Task: estimate the r2SCAN result for tetragonal Pt₅YP (P4/mmm).
Answer: density 15.89 g/cm³, cohesive energy 6.00 eV/atom and states at Fermi level 0.21 per eV per atom

Task: estimate the r2SCAN result for rhombohedral ZrAl₂MgN₄ (R3m).
Answer: density 4.24 g/cm³, energy above competing phases 63 meV/atom and cohesive energy 5.78 eV/atom

Q: What does r2SCAN give for monoclinic Sc₂Mg₃Si₃O₁₂ (P2₁/c)?
A: The density is 3.25 g/cm³, the energy above competing phases is 19 meV/atom and the cohesive energy is 6.32 eV/atom.

Q: What does PBE give for tetragonal PbPt₂La₂ (P4/mbm)?
A: The density is 11.34 g/cm³, the energy above competing phases is -42 meV/atom, the cohesive energy is 5.53 eV/atom and the states at Fermi level is 0.52 per eV per atom.

Q: What does r²SCAN+U give for cubic double perovskite MoMnSr₂O₆ (Fm-3m)?
A: The density is 5.41 g/cm³ and the energy above competing phases is 27 meV/atom.
As measured, it has a density of 5.516 g/cm³ ((NH4)3FeF6 type, X-ray density).

Task: estimate the r²SCAN+rVV10 result for NaCaBr3 (R-3).
Answer: density 3.30 g/cm³, energy above competing phases 6 meV/atom and cohesive energy 3.65 eV/atom

Q: What does r2SCAN give for BaSrRh4Ge4 (P4/mmm) (no spin)?
A: The density is 7.60 g/cm³, the cohesive energy is 4.95 eV/atom and the states at Fermi level is 0.25 per eV per atom.

Q: What does r2SCAN give for orthorhombic Zn₂La (Imma)?
A: The density is 6.75 g/cm³, the energy above competing phases is -47 meV/atom, the cohesive energy is 2.69 eV/atom and the states at Fermi level is 0.87 per eV per atom.

Q: What does r2SCAN give for HfGeS (P4/nmm)?
A: The density is 9.02 g/cm³, the energy above competing phases is -42 meV/atom, the cohesive energy is 5.58 eV/atom and the states at Fermi level is 0.13 per eV per atom.
Measurements on HfGeS (P4/nmm) find a density of 9.09 g/cm³ (tetragonal, X-ray density).

Q: What does r²SCAN+U give for monoclinic CoO (cobaltous oxide) (Cm)?
A: The density is 6.42 g/cm³.
When CoO (Fm-3m) is measured, the density is 6.44 g/cm³ (single crystal, 298 K).

Q: What does PBE give for VSbO4 (I41md)?
A: The density is 5.75 g/cm³, the energy above competing phases is 125 meV/atom, the cohesive energy is 5.19 eV/atom and the states at Fermi level is 0.21 per eV per atom.
As measured, VSbO4 (P42/mnm) has a density of 5980 kg/m³.

Task: estimate the PBE result for monoclinic SnCs₄O₄ (C2/c).
Answer: density 4.80 g/cm³, energy above competing phases -86 meV/atom and cohesive energy 3.50 eV/atom

Q: What does r²SCAN+U give for monoclinic Co₂Cs₂O₅ (C2/m)?
A: The density is 5.00 g/cm³.

Task: estimate the r2SCAN result for orthorhombic Al₅La₄Si₃H₄ (Pmm2).
Answer: density 4.56 g/cm³, energy above competing phases 47 meV/atom, cohesive energy 4.12 eV/atom and states at Fermi level 0.41 per eV per atom

Task: estimate the r2SCAN result for monoclinic ScEuNa₂O₄ (Cm).
Answer: density 4.94 g/cm³, energy above competing phases 64 meV/atom and cohesive energy 5.24 eV/atom

Q: What does r2SCAN give for tetragonal Ta₂O₅ (ditantalum pentoxide) (I4₁/amd)?
A: The density is 7.60 g/cm³, the energy above competing phases is -109 meV/atom and the cohesive energy is 7.39 eV/atom.
Measurements on Ta2O5 (rhombic) find a cohesive energy of 7.1745 eV per atom (0 K). Measurements on Ta2O5 (α, tetragonal) find a density of 8.53 g/cm³ (X-ray).

Q: What does r2SCAN give for rhombohedral CuAgLi₂F₆ (R-3)?
A: The density is 4.15 g/cm³, the energy above competing phases is 12 meV/atom and the cohesive energy is 3.73 eV/atom.

Q: What does r2SCAN give for tetragonal ZnLi₂GeS₄ (I-4)?
A: The density is 2.91 g/cm³, the energy above competing phases is -22 meV/atom and the cohesive energy is 3.58 eV/atom.
As measured, ZnLi2GeS4 (α, orthorhombic) has a density of 2.922 g/cm³ (X-ray density).

Q: What does r²SCAN+rVV10 give for monoclinic AcNaCs₂I₆ (C2/m)?
A: The density is 4.45 g/cm³, the energy above competing phases is 63 meV/atom and the cohesive energy is 3.24 eV/atom.

Task: estimate the PBE result for monoclinic SnSe₉ (C2).
Answer: density 4.85 g/cm³, energy above competing phases 67 meV/atom and cohesive energy 2.71 eV/atom

Task: estimate the PBE result for triclinic TaLaSiO₆ (P-1) (no spin).
Answer: density 6.08 g/cm³ and cohesive energy 7.03 eV/atom

Task: estimate the PBE result for tetragonal Mo₂CrO₆ (P4₂/mnm).
Answer: density 5.86 g/cm³, energy above competing phases 19 meV/atom, cohesive energy 5.88 eV/atom and states at Fermi level 0.38 per eV per atom

Task: estimate the r2SCAN result for orthorhombic Ti₂Zr₃SiAs₂ (Cmcm).
Answer: density 6.41 g/cm³, cohesive energy 5.63 eV/atom and states at Fermi level 0.689 per eV per atom

Task: estimate the r2SCAN result for monoclinic FeMnCu₂S₄ (Pm).
Answer: density 4.10 g/cm³, energy above competing phases 34 meV/atom, cohesive energy 4.03 eV/atom and states at Fermi level 0.46 per eV per atom